pyrite-type CuSe₂ was studied in DFT (r2SCAN), where its density equals 6.38 g/cc, its E_compound − E_competing phases equals 9 meV/atom, its atomisation energy per atom equals 3.11 eV atom⁻¹ and its electronic density of states at the Fermi level N(E_F) equals 0.57 per eV per atom.
Ca2VO3 [C2/m] was studied in r²SCAN+U, where its bulk elastic modulus equals 135 GPa.
rutile ZnF2 [P42/mnm] was studied in DFT (r2SCAN), where its E_f equals -2.59 eV atom⁻¹. Measurements on it find a formation enthalpy of -764.4 kJ/mol (298 K, fluorine bomb calorimetry).
Mg₂CdO₃ [P3̄m1, no. 164] was studied in DD-r²SCANH with spin-orbit coupling, where its energy by which the lowest direct gap exceeds the band gap with the DD-r2SCANH functional equals 0.17 eV.